According to r2SCAN, interstitial Pd at the perfect 60° dislocation in Si (space group Fd-3m) (Burgers vector 1/2⟨110⟩, line along ⟨110⟩, glide plane (111), core structure: glide set, with a 5/7 ring and its core atoms paired along the line, one defect per 15.4 Å of line) (remark: this method missed its lab check; the clean dislocation would itself be charged) has a defect–dislocation interaction energy at defect charge q = 0, with attraction counted as positive of 0.98 eV. At the HSE06 on r²SCAN geometries level, Zn2SnO4 (P4122) with Ti on 25% of the Sn sites (3.1×10²¹ cm⁻³) (periodic array of neutral dopants, at the undoped r2SCAN lattice, no spin-orbit coupling) (remark: not checked against measurements) shows an average energy of the next-to-lowest Ti d-derived level within the conduction band, referenced to the valence-band maximum of 7.01 eV, a bottom of the second Ti d level from the bottom in the conduction band, referenced to the valence band maximum of 6.38 eV, a top of the second-lowest Ti d level in the conduction band above the valence band edge of 7.63 eV, a filling of the second-lowest Ti d level in the conduction band of 0.0 % and a fraction of the second-lowest Ti d conduction-band state localized on Ti of 46 %. According to PBEsol, W$_{30}$Si$_{45}$N$_{25}$ in amorphous form (quenched from the melt) (remark: not fully relaxed; a learned potential made the glass) has a typical nearest-neighbour N–N separation of 2.68 angstrom, a typical distance from N to its nearest W neighbor of 2.09 angstrom, a typical distance from N to its nearest Si neighbor of 1.76 angstrom, a typical nearest-neighbour W–W separation of 2.74 angstrom, a typical distance from W to its nearest Si neighbor of 2.48 angstrom and a typical nearest-neighbour Si–Si separation of 2.48 angstrom. According to PW6B95-D3(BJ)//ωB97X-D3(BJ), the gas-phase abstraction Ru(MeCp)2 + H → Ru(cyclo[C(CH2)CHCHCHCH])(MeCp) + H2 (remark: the same calculation in ωB97M-V missed its lab check on transition metals' reaction enthalpies) has an enthalpy of reaction at 298 K of -49.2 kJ/mol. At the PBE0-D3(BJ)//ωB97X-D3(BJ) level, gaseous Mo(CO)5(thf) (name: pentacarbonyl(tetrahydrofuran)molybdenum) (remark: not checked against measurements) shows a first vertical ionization energy of 7.54 eV, an adiabatic ionization potential of 7.27 eV, a vertical EA of 0.48 eV, an adiabatic electron affinity (anion is a weakly bound complex of fragments) of 1.20 eV and a VDE of the anion (dissociated into weakly bound fragments) of 2.33 eV. At the ωB97X-D3(BJ) level, the gas-phase ligand exchange W((CH3)3CN)2(N(CH3)2)2 + SiH2Cl2 → W((CH3)3CN)2(N(CH3)2)Cl + SiH2ClN(CH3)2 shows a r(W–N) of the reacting bond in the first reactant of 1.97 angstrom, a Mayer bond order of the reacting W-N bond in the first reactant of 1.06, an atomic charge of W in the first reactant from Hirshfeld population analysis of 0.65 e, a separation between the Si and Cl atoms of the second reactant's reacting bond of 2.04 angstrom, a Si-Cl Mayer BO (reacting bond, reactant 2) of 1.18 and a silicon partial charge in reactant 2 (Hirshfeld scheme) of 0.35 e. At the transition-state theory on r²SCAN+rVV10 with PBEsol's prefactor level, a single Ir adatom at a close-packed step of Ta(110) (remark: this method missed its lab check on barriers; the program warned about an electronic state; the slab's magnetism may be an artefact) shows a rate constant k(25 °C) per path for descent of the step by hopping of 4.8e-20 s⁻¹, a rate constant k(100 °C) per path for descent of the step by hopping of 1e-13 s⁻¹, a rate constant k(250 °C) per path for descent of the step by hopping of 1.6e-06 s⁻¹ and a rate constant k(400 °C) per path for descent of the step by hopping of 0.016 s⁻¹. According to PBE0-D3(BJ)/SMD//B3LYP-D4, the H$_{3}$PO$_{4}$-promoted aqueous hydrolysis of Si(OH)$_{3}$-H at the Si-H bond (microsolvated by 3 extra waters, 1 mol/L etchant, associative route) (remark: this method missed its lab check) has a free energy of the pre-reaction complex with respect to the isolated reactants at 25 °C of 12.2 kJ/mol, a free energy ΔG of the reaction intermediate referenced to infinitely separated reactants (adduct, 25 °C) of 60.8 kJ/mol, a TS2 free energy referenced to the infinitely separated reactants (Si–H bond rupture and 4-fold H transfer, 25 °C) of 93.0 kJ/mol and a free energy of the product complex with respect to the isolated reactants at 25 °C of -50.3 kJ/mol. According to r²SCAN+rVV10, polar Pca2₁ Hf$_{0.5}$Zr$_{0.5}$O$_{2}$ containing Ho on 6.25% of cation sites together with compensating O-site vacancies on 1.56% of O sites (zero stress, single Hf$_{15}$Zr$_{15}$Ho$_{2}$O$_{63}$ SQS cell, homogeneous polarization switching with polar and spacer layers interchanged) (remark: this method missed its lab check; real films switch at far lower fields) has a theoretical intrinsic coercivity from the steepest slope of the polarization-reversal path, forward of 10.0 MV/cm and an intrinsic E$_{c}$ from the steepest slope of the path (backward) of 9.0 MV/cm. According to r²SCAN+rVV10, a single Rh adatom at a B step (with a triangular microfacet) of Pd(111) (remark: this method missed its lab check on barriers; the adatom is metastable, as it's lower once it enters or rearranges the surface; the slab's magnetism may be an artefact) has a hopping activation energy on the upper side of the step, on the terrace of 0.064 eV, a ledge diffusion barrier, hopping at the foot of the step of 0.437 eV, an E$_{hop}$ for descent over the step (from the upper edge) of 0.711 eV, a ΔE$_{ES}$ for the hopping mechanism, E$_{TS}$(descent) − E$_{TS}$(terrace) of 0.647 eV, a push-out barrier for step descent, from the upper edge of 0.085 eV and an ES barrier for descent by exchange, E$_{saddle}$(step) − E$_{saddle}$(terrace) of 0.021 eV. At the r²SCAN + a Boltzmann size-effect model level, CaNiIn4 (space group Cmcm) ((011) top surface, current along [100], single crystal with fully diffuse surfaces) (remark: not checked against measurements; its bulk resistivity comes from a calculation that missed its lab check) shows a 295 K resistivity of a square nanowire, 5 nm × 5 nm cross-section of 31.7 uOhm cm, a 295 K resistivity of a square nanowire, 10 nm × 10 nm cross-section of 20.5 uOhm cm and a 295 K resistivity of a square nanowire, 20 nm × 20 nm cross-section of 14.9 uOhm cm. At the HSE06 on r²SCAN geometries level, a Ga atom (bonded to 4 O; 3.06 Å from the defect) at an O vacancy (charge +2; the missing O was bonded to 2 In and 1 Ga; nearest metals In at 2.3 Å, Ga at 2.7 Å, In at 2.8 Å, Ga at 3.1 Å and Ga at 3.3 Å) in amorphous oxide with a metal composition of In:Ga:Zn = 1:4:1 (remark: such values missed their lab check; a learned potential made the glass) shows a ⁷¹Ga quadrupolar coupling constant C_Q of 16.4 MHz. At the DD-RSH-CAM level, a Li dopant on a Zr site in ZrHfO$_{4}$ (space group P2$_{1}$) (ordered alloy) shows a (+/2+) defect level above the top of the valence band of 1.67 eV, a (+/2+) defect level below the bottom of the conduction band of 5.05 eV, a (-/+) defect level above the top of the valence band of 2.03 eV, a (-/+) defect level below the bottom of the conduction band of 4.69 eV, a (3-/-) defect level above the top of the valence band of 2.41 eV and a (3-/-) defect level below the bottom of the conduction band of 4.32 eV. At the r2SCAN level, an O atom (bonded to 2 In and 2 Ga; to 2 In and 1 Ga without the defect; 3.65 Å from the defect) at an O vacancy (charge +2; the missing O was bonded to 2 In and 1 Ga; nearest metals Ga at 1.7 Å, In at 2.1 Å, In at 2.3 Å, In at 3.2 Å and Ga at 3.3 Å) in amorphous oxide with a metal composition of In:Ga:Zn = 3:1:1 (remark: not checked against measurements; a learned potential made the glass; without the cell's charged background, about 0.2 eV higher per unit of positive charge; with the core hole its sign may differ) shows an initial-state O 1s core-level binding energy shift relative to the O average in the defect-free film of 0.52 eV and a defect-induced initial-state shift in the O 1s binding energy of the same atom of -0.02 eV. At the rev-vdW-DF2 on r²SCAN+rVV10 geometries level, the reaction Ta-N + H2S → Ta-SH + H-N of one molecule with one Ta-N bond in amorphous Ta3N5 (lowest found in a search over such bonds) (remark: the same calculation in r2SCAN+rVV10 missed its lab check on reaction energies; a learned potential made the glass; the search is unsure in glasses with a metal; the attacked bond doesn't fully break) shows a ΔE$_{rxn}$ (vs. free molecule + empty glass, negative = favourable) of -0.44 eV. At the r²SCAN+rVV10 level, an isolated Ge adatom on the bare ZrN(100) surface (remark: not checked against measurements; the program warned about an electronic state) shows an E$_{ads}$ (vs. isolated atom, negative = bound) of -4.518 eV. According to rev-vdW-DF2, Rh(CH$_{2}$CHCH$_{2}$)(CO)/RhSi(011) (MnP-type, b < a < c setting, Si-terminated) with 6.3 Cl/nm² preadsorbed (simulation cell of 1.58 nm² in the surface plane) (remark: this method missed its lab check on clean surfaces) has a formation energy (reference phases: Rh(s), CH$_{4}$(g), H$_{2}$O(g), H$_{2}$(g)) of 3.58 eV. At the r²SCAN+rVV10 level, charge-compensated Ho-doped tetragonal Hf$_{0.5}$Zr$_{0.5}$O$_{2}$ (P42/nmc) with Ho on 18.8% of cation sites and vacancies on 4.69% of O sites (unstressed, disorder represented by a single Hf$_{13}$Zr$_{13}$Ho$_{6}$O$_{61}$ quasirandom cell) (remark: not checked against measurements; the tetragonal cell is distorted, and is tetragonal only on average; nearer to cubic than to tetragonal) shows a smallest pseudocubic lattice constant of 5.125 angstrom, a median of the three pseudocubic lattice parameters of 5.135 angstrom and a longest pseudocubic axis of 5.136 angstrom. According to HSE06 on r²SCAN geometries, an O atom (neighbours Ga at 1.80 Å (which has 4 O), Ga at 1.85 Å (4 O), Zn at 1.97 Å (4 O); 2.37 Å from the defect) at an O vacancy (charge +1; the missing O was bonded to 2 Ga and 1 Zn; nearest metals Ga at 1.7 Å, Zn at 2.3 Å, Ga at 3.1 Å, Ga at 3.3 Å and Ga at 3.4 Å) in gallium zinc oxide (amorphous, 2 Ga per 1 Zn) (remark: not checked against measurements; a learned potential made the glass; it may ionize in a larger cell; this form is never the stable one in HSE06) has a ¹⁷O isotropic hyperfine coupling constant of -100 MHz, a principal ¹⁷O hyperfine coupling constant of smallest magnitude of -88.0 MHz, an intermediate-magnitude principal component of the oxygen-17 hyperfine interaction of -89.0 MHz and a principal ¹⁷O HFCC (largest in magnitude) of -123 MHz. At the r2SCAN level, a Zn atom (bonded to 4 O; 2.72 Å from the defect) at interstitial H (charge -1; as a hydroxyl; nearest metals Zn at 2.4 Å, Zn at 2.4 Å, Zn at 2.4 Å, Zn at 2.6 Å and Zn at 2.7 Å) in indium zinc oxide (amorphous, 1 In per 5 Zn) (remark: such values missed their lab check; a learned potential made the glass; metals trap two of the electrons, and in HSE06 such forms are almost never as stable as charge +1; includes a lasting rearrangement of the glass) shows a ⁶⁷Zn quadrupolar coupling constant C_Q of 38.4 MHz and an electric field gradient asymmetry parameter of 0.45. According to PBEsol on rescaled r²SCAN geometries, Cl trapped at a vacancy of B in TaB2 (space group P6/mmm) (Cl next to 1 B, including the vacancy's formation, Cl taken from Cl2 gas, removed B referred to the pure element) (remark: not checked against measurements; the real crystal is probably full of vacancies, unlike this ideal one) has a dissolution energy neglecting zero-point vibrations of 8.09 eV and an impurity solution energy after r2SCAN zero-point correction of 8.13 eV. At the r²SCAN+rVV10 + harmonic transition-state theory on rescaled r²SCAN geometries and vibrations level, I migration by the interstitial mechanism in Ti2N (space group P42/mnm) (in the fastest direction, along [001], under 1 bar of I2, as if the solution stayed dilute and no compound formed) (remark: not checked against measurements; the lowest interstitial has a host atom off its site, which may take a high barrier to reach; in the undisturbed crystal it would dissolve less, bind to vacancies more strongly and perhaps move faster; the small cell strains the interstitial, raising its energy; the small cell strains the saddle, raising its energy; one saddle of the network is mostly a move of host atoms, with an assumed prefactor; reaching this path from the most stable site may cost more) shows a log10 permeability in atoms/(m·s) at 100 °C of -80.2, a log10 permeability in atoms/(m·s) at 400 °C of -37.1 and a log10 permeability in atoms/(m·s) at 800 °C of -17.1. According to r²SCAN ΔSCF on r²SCAN+rVV10 geometries, a C atom (in C7H10Pt; bonded to H and 2 C; one of 2 alike) of reacted Pt(MeCp)Me3 (split into C7H10Pt (on Co) and 2 × CH3 (on Co)) on clean Co(0001) (adsorption density 1.19 nm⁻²) (remark: not checked against measurements; other products may be lower) has a core-level C 1s binding-energy shift (relative to C bonded to H, 2 C and Pt in gaseous Pt(MeCp)Me3, a mean over 4 such atoms, after adding the adsorbate-free surface's work function) of -1.41 eV, an initial-state part of the C 1s shift (relative to C bonded to H, 2 C and Pt in gaseous Pt(MeCp)Me3, a mean over 4 such atoms, after adding the adsorbate-free surface's work function) of 0.80 eV and a final-state (screening) part of the C 1s shift (relative to C bonded to H, 2 C and Pt in gaseous Pt(MeCp)Me3, a mean over 4 such atoms, after adding the adsorbate-free surface's work function) of -2.21 eV. At the r²SCAN with HSE06 band edges level, the B interstitial in luzonite AlGa$_{3}$As$_{4}$ (ordered alloy) (remark: a lower state may be missing) shows a most positive thermodynamically stable charge state of 1 e and a lower limit of the stable charge states of -1 e. At the rev-vdW-DF2 level, cyclo-CH$_{2}$CH$_{2}$CH$_{2}$CH$_{2}$CHCH adsorbed on the Si/Ti-terminated Ti$_{5}$Si$_{3}$(0001) surface (remark: the program warned about an electronic state) shows a d$_{min}$(C–Ti), adsorbate C to surface Ti of 2.17 angstrom, a d$_{min}$(H–Ti), adsorbate H to surface Ti of 1.96 angstrom, a d$_{min}$(C–Si), adsorbate C to surface Si of 2.37 angstrom and a maximum C-C bond length within the adsorbate of 1.54 angstrom. According to r2SCAN, an O atom (of a hydroxyl; neighbours Zn at 1.96 Å (which has 4 O), Zn at 2.01 Å (4 O), Zn at 2.09 Å (4 O); H at 0.974 Å; 0.97 Å from the defect) at an O vacancy holding two H (charge +2; as one H on metal and a hydroxyl; the missing O was bonded to 2 Ga and 1 Zn; nearest metals Ga at 1.8 Å, Zn at 2.2 Å, Ga at 2.9 Å, Zn at 3.1 Å and Ga at 3.2 Å) in gallium zinc oxide (amorphous, 1 Ga per 1 Zn) (remark: such values missed their lab check; a learned potential made the glass; the sign means little, as η is near 1) has a ¹⁷O C_Q of -5.55 MHz and an electric field gradient asymmetry parameter of 0.96. At the HSE06 level, an Al dopant on a Zn site next to a N dopant on an O site in ZnO (energetically preferred configuration in each charge state) (remark: not checked against measurements) shows a relaxation volume of the defect with charge 0 of -3.5 Å^3, a rate of change of formation energy with (001) in-plane biaxial tensile strain at charge 0 of 35 meV/%, a lowest slope of formation energy vs. tensile strain among defect orientations, uniaxial stress along [100], charge 0 of 9 meV/% and a strain derivative of the defect formation energy for uniaxial stress along [100] (tensile strain positive), charge state 0, maximum over defect orientations of 11 meV/%. At the one-shot HSE06 on r²SCAN+rVV10 orbitals and geometries level, an unsupported (110) slab of rutile TiO$_{2}$ (space group P42/mnm) containing 6 cation layers (p(2×1), clean surfaces, 2 Ga on Ti sites plus 1 O vacancy per 38 Å², dopants one cation layer below the surface) (remark: not checked against measurements) shows a solution energy (taking up β-Ga2O3 and giving off rutile TiO2) of 0.918 eV per Ga. According to r2SCAN, an O atom (bonded to 2 In and 1 Zn; 2.73 Å from the defect) at an O vacancy holding one H (charge +1; as H on metal; the missing O was bonded to 2 Ga and 1 Zn; nearest metals Ga at 1.8 Å, Zn at 1.9 Å, Ga at 2.8 Å, Ga at 3.2 Å and In at 3.5 Å) in amorphous oxide with a metal composition of In:Ga:Zn = 10:1:1 (remark: not checked against measurements; a learned potential made the glass; without the cell's charged background, about 0.2 eV higher per unit of positive charge; with the core hole its sign may differ) has an initial-state O 1s core-level binding energy shift relative to the O average in the defect-free film of -0.71 eV and a defect-induced initial-state shift in the O 1s binding energy of the same atom of 0.06 eV. According to ωB97M-V/C-PCM//B3LYP-D4, Si-Si oxidation in Si(SiH$_{3}$)$_{2}$F-SiH$_{3}$ (Si cluster model) by aqueous H$_{2}$O$_{2}$ + HF (3 additional explicit water molecules, 1 M preassociated etchant, stepwise oxidation) (remark: this method missed its lab check; the change with temperature is unreliable) has a log10 of the per-bond transition state theory rate in s⁻¹ at 80 °C with 1 M preformed etchant complex of -3.1. At the r2SCAN level, an O atom (bonded to 3 In and 1 Zn; 3.93 Å from the defect) at an O vacancy with one H 3.6 Å away (charge -1; as H on metal; the missing O was bonded to 1 In and 3 Zn; the metals nearest to the vacant site are In at 2.0 Å, Zn at 2.1 Å, In at 2.4 Å, In at 2.6 Å and Zn at 3.1 Å) in indium zinc oxide (amorphous, 1 In per 1 Zn) (remark: not checked against measurements; a learned potential made the glass; it may ionize in a larger cell; metals trap two of the electrons, and in HSE06 such forms are almost never as stable as charge +1; without the cell's charged background, about 0.2 eV higher per unit of positive charge; with the core hole its sign may differ) shows an initial-state O 1s core-level binding energy shift relative to the O average in the defect-free film of 0.67 eV and a defect-induced initial-state shift in the O 1s binding energy of the same atom of 0.19 eV. According to r²SCAN on HSE06 geometries, a Ca dopant on a Ga site next to a Mg dopant on a Ga site in GaN (charge 0, spin 1, about C1 symmetry, nucleus: Ga with 4 N at 1.92 to 1.95 Å, 1.93 Å from the atom with the most spin) (remark: the isotropic part lacks core polarization; in a test radical the isotropic part was over 25% off the all-electron value) has a ⁶⁹Ga isotropic hyperfine coupling of -50.4 MHz and an anisotropic part (A∥ − a$_{iso}$)/2 of the ⁶⁹Ga hyperfine interaction of 0.84 MHz.